Simulation summary

At the HSE06 ΔSCF level, a Ga atom (bonded to 4 O at 1.87 to 1.92 Å; 3.3 Å from the defect's centre; 0.5 Å into the amorphous InGaZnO4 from the interface) at a Ga vacancy with added 2 H (charge +1; 2.0 Å into the amorphous InGaZnO4 from the interface) in a stack of all-amorphous Al2O3-on-InGaZnO4 stack (remark: atoms' shifts narrowly missed their lab check; one small model of the interface; includes a wider rearrangement of the stack) shows a core-level Ga 2p binding-energy shift (relative to the mean line inside the amorphous InGaZnO4 without the defect) of 0.37 eV. At the r2SCAN level, a Ga atom (bonded to 5 O; to 4 O without the defect; 2.38 Å from the defect) at interstitial H (charge -1; as a hydroxyl; nearest metals Ga at 2.4 Å, Ga at 2.7 Å, Ga at 2.7 Å, In at 2.7 Å and In at 2.8 Å) in amorphous 1:3:2 indium-gallium-zinc oxide (remark: such values missed their lab check; a learned potential made the glass; metals trap two of the electrons, and in HSE06 such forms are almost never as stable as charge +1) shows a quadrupole coupling C_Q of ⁷¹Ga of -11.9 MHz and a field-gradient asymmetry η of 0.81. According to HSE06-D3//r2SCAN+rVV10, SiH2Cl2 on an AlN(0001) slab with 75% as many F as top Al atoms (coverage 1.00 per nm², reacted: split into SiH2Cl (on Al and F) and Cl (on Al), 1 Si-Cl bond opened) (remark: not checked against measurements; the slab has an unscreened polarization field; other products may be lower) has a reactive adsorption energy from the gas (negative if exothermic) of -2.19 eV. At the r2SCAN+rVV10 level, rutile TiO2 with 1 Be for Ti and 1 W for Ti in 16 formula units (lowest arrangement found, stress-free, space group P1) (remark: not checked against measurements; the rutile cell is partly reconstructed; the rutile cell can't hold a distortion that may lower it) shows a share of O in the valence band edge of 0.97, a share of Ti in the conduction band edge of 0.95 and a share of O in the conduction band edge of 0.05. At the r2SCAN with a full core hole level, an O atom (of a hydroxyl; neighbours Ga at 1.91 Å (which has 5 O), Ga at 2.07 Å (5 O), In at 2.31 Å (6 O); H at 1.003 Å; 1.0 Å from the defect) at interstitial H (charge +1; as a hydroxyl; nearest metals Ga at 2.3 Å, Ga at 2.5 Å, Ga at 2.6 Å, In at 2.8 Å and In at 2.9 Å) in amorphous In-Ga oxide (In:Ga = 1:2) (1 eV broadening, energy scale calibrated to ZnO's measured peak) (remark: not checked against measurements; a learned potential made the glass) shows a peak cross-section of the O K-edge absorption (1st of 2 peaks) of 1.55 Mb and a peak cross-section of the O K-edge absorption (2nd of 2 peaks) of 1.22 Mb. At the r2SCAN level, an O atom (bonded to 2 In and 1 Ga; 3.50 Å from the defect) at interstitial H (charge +1; as a hydroxyl; nearest metals Ga at 2.6 Å, In at 2.7 Å, In at 2.8 Å, In at 2.9 Å and Zn at 3.3 Å) in amorphous 5:1:6 indium-gallium-zinc oxide (remark: not checked against measurements; a learned potential made the glass; without the cell's charged background, about 0.2 eV higher per unit of positive charge; with the core hole its sign may differ) shows an initial-state O 1s binding-energy shift (relative to its element's mean in the defect-free film) of 0.40 eV and an initial-state O 1s binding-energy shift (relative to the same atom without the defect) of 0.31 eV. According to HSE06-D3(BJ) on r2SCAN+rVV10 geometries, a 6-layer stack of BN in Ab Ca Ab Bc Ca Ab stacking (sites lettered from the bottom, anions in capitals) (remark: not checked against measurements) has an electrostatic potential step (vacuum above minus below) of 355.0 mV and an out-of-plane 2D polarization (positive upward) of 3.143 pC/m. At the r2SCAN+rVV10 level, a surface Al atom (bonded to 6 Al, and to O of the adsorbate; 0.3 Å above the adsorbate-free surface's top heavy atom) beside the adsorbed product of the step Cu(acac)2 → Cu(acac)* + acac* on bare (111)-oriented aluminum surface (0.91 nm⁻² coverage) (remark: the product may have lower forms) shows a shortest bond length Al-Al of 2.83 Å, a longest bond length Al-Al of 2.88 Å and a bond length Al-O (to the adsorbate) of 1.86 Å. At the optB88-vdW//rev-vdW-DF2 level, SiH3Cl* → SiH3* + Cl* on Mo3Si(110), Si-terminated, 3.7 PF3 nm⁻² precoverage (A = 1.35 nm²) (remark: the same calculation in rev-vdW-DF2 missed its lab check on clean surfaces' barriers; the layer rearranges into a higher form than its reference, and a lower one may exist) shows an activation barrier from the adsorbed reactant of 0.43 eV, a reverse activation barrier from the separately adsorbed products of 0.44 eV, an energy of the transition state relative to the gas-phase reactant of -0.38 eV and an energy of the transition state less that on the clean surface, both relative to the gas of 0.82 eV. At the rev-vdW-DF2 with HSE06 band edges level, Ti-site Be in tetragonal BTO (atoms exchanged with reservoirs of the pure elements) (remark: the perfect host is probably unstable at 0 K; not checked against measurements) shows a formation energy with Fermi level in mid gap of 5.01 eV and a most stable charge with Fermi level in mid gap of -2 e. At the r2SCAN level, an ordered alloy with arsenic at a site fraction x = 1/16 on the germanium sublattice of germanium (space group Fd-3m, No. 227) (charge-neutral Ge15As cell with F-43m symmetry, sheared on the (111) plane in the [11-2] direction, remaining stresses relaxed to zero) shows a strain normal to the plane (at 1.4% shear strain) of 0.1 %, a strain normal to the plane (at 3.5% shear strain) of 0.3 %, a strain normal to the plane (at 7% shear strain) of 0.6 %, a strain normal to the plane (at 10.5% shear strain) of 0.7 %, a strain normal to the plane (at 14% shear strain) of 0.8 % and a strain normal to the plane (at 17.5% shear strain) of 0.9 %. According to PBEsol, S at the Ru(0001)/Ta-terminated WC-type TaN(0001) coincidence interface (1 solute per 1.01 nm², 16:13 surface unit cell match, twist angle 13.9°, TaN strain 2.2% and 2.2%) (remark: not checked against measurements; an idealized interface, with no sites tried inside the TaN) has a segregation energy from a substitutional site in bulk Ru (negative if bound) (most stable site) of -1.83 eV.